Simulation summary

crystal	case	method	remark	core-level C 1s binding-energy shift (relative to C bonded to 3 H and C in gaseous Hf(NEtMe)4) [eV]	initial-state part of the C 1s shift (relative to C bonded to 3 H and C in gaseous Hf(NEtMe)4) [eV]	final-state (screening) part of the C 1s shift (relative to C bonded to 3 H and C in gaseous Hf(NEtMe)4) [eV]
low-cristobalite SiO$_{2}$ (101) facet terminated by single silanols at 4.9/nm²	C atom (in C6H17HfN2O; bonded to 3 H and C; one of 2 alike) of the adsorbed product of the step O-Hf(NEtMe)3* + H2O → O-Hf(NEtMe)2(OH)* + HNEtMe (earlier: Hf(NEtMe)4 binds at O-H and loses NEtMe as HNEtMe), at a coverage of 0.61/nm²	r2SCAN ΔSCF on r2SCAN+rVV10 geometries	not checked against measurements; the product may have lower forms	-0.42	0.18	-0.60